First-principles data

Crystal  System  Functional  Remark  E − E_ref (ref.: bulk monoclinic P21/c with isolated H2O at 0 K) [meV per cation]  Energy of the uncleaved crystal above the bulk monoclinic phase (space group P21/c) [meV per cation]
freestanding Hf0.5Zr0.5O2 membrane with (010) faces and 6 cation layers, derived from the polar oIII polymorph (Pca2_1)  polar axis along c, alternating Hf and Zr planes, 2 H2O adsorbed per 27 Å² surface cell on each side  PBEsol on r²SCAN+rVV10 geometries  not checked against measurements  15.1  55.2
freestanding ZrO2 membrane with (010) faces and 6 cation layers, derived from the polar oIII polymorph (Pca2_1)  polar axis: c, adsorbed H2O: 1 per face, cell area: 27 Å²  PBEsol on r²SCAN+rVV10 geometries  not checked against measurements  240.5  52.3
a free-standing (110) film of 2 cation layers cut from tetragonal (P42/nmc) HfO2  indexed on a 3.6 × 3.6 × 5.2 Å cell, with 2 H2O taken up on each face per 26 Å² cell  r²SCAN+rVV10  not checked against measurements  -68.1  127.8